DFT results

MoPd2Au (P4/mmm), 197Au Mössbauer spectrum by DFT (r2SCAN) => Au quadrupole splitting 1.12 mm/s, principal EFG component Vzz at the Au site 10.6 ×10²¹ V/m², η of the EFG at Au 0.00
IrPd4Pt4 (I4/mmm), 193Ir Mössbauer spectrum by DFT (r2SCAN) => Ir quadrupole splitting -0.14 mm/s, principal EFG component Vzz at the Ir site -0.93 ×10²¹ V/m², η of the EFG at Ir 0.00
Cu2AuInS4 (I-42m), 197Au nuclear gamma resonance (NGR) spectrum by DFT (r2SCAN) => Au quadrupole splitting -0.27 mm/s, principal EFG component Vzz at the Au site -2.54 ×10²¹ V/m², η of the EFG at Au 0.00
Ti2IrPt (P4/mmm), 193Ir nuclear gamma resonance (NGR) spectrum by DFT (r2SCAN) => Ir quadrupole splitting 0.77 mm/s, principal EFG component Vzz at the Ir site 5.00 ×10²¹ V/m², η of the EFG at Ir 0.00
Pd2AuSn4 (R-3m), 197Au nuclear gamma resonance (NGR) spectrum by DFT (r2SCAN) => Au quadrupole splitting -2.07 mm/s, principal EFG component Vzz at the Au site -19.5 ×10²¹ V/m², η of the EFG at Au 0.00
Mg4Pt3Au (R-3m), 197Au nuclear gamma resonance (NGR) spectrum by DFT (r2SCAN) => Au quadrupole splitting 0.09 mm/s, principal EFG component Vzz at the Au site 0.86 ×10²¹ V/m², η of the EFG at Au 0.00
CrRh2Ir (P4/mmm), 193Ir nuclear gamma resonance (NGR) spectrum by DFT (r2SCAN) => Ir quadrupole splitting -0.83 mm/s, principal EFG component Vzz at the Ir site -5.35 ×10²¹ V/m², η of the EFG at Ir 0.00
La2IrSn (Cmcm), 193Ir nuclear gamma resonance (NGR) spectrum by DFT (r2SCAN) => Ir quadrupole splitting -8.65 mm/s, principal EFG component Vzz at the Ir site -56.1 ×10²¹ V/m², η of the EFG at Ir 0.07
CsZnAuS2 (Cmme), 197Au nuclear gamma resonance (NGR) spectrum by r2SCAN+rVV10 => Au quadrupole splitting -5.59 mm/s, principal EFG component Vzz at the Au site -49.9 ×10²¹ V/m², η of the EFG at Au 0.59
Mg8Ir4B (Fd-3m), 193Ir nuclear gamma resonance (NGR) spectrum by DFT (r2SCAN) => Ir quadrupole splitting -1.67 mm/s, principal EFG component Vzz at the Ir site -10.9 ×10²¹ V/m², η of the EFG at Ir 0.00
Sc2IrGe2 (P4/mbm), 193Ir nuclear gamma resonance (NGR) spectrum by DFT (r2SCAN) => Ir quadrupole splitting -0.17 mm/s, principal EFG component Vzz at the Ir site -1.10 ×10²¹ V/m², η of the EFG at Ir 0.00
SrMgAgAu (R3m), 197Au nuclear gamma resonance (NGR) spectrum by DFT (r2SCAN) => Au quadrupole splitting 2.17 mm/s, principal EFG component Vzz at the Au site 20.4 ×10²¹ V/m², η of the EFG at Au 0.00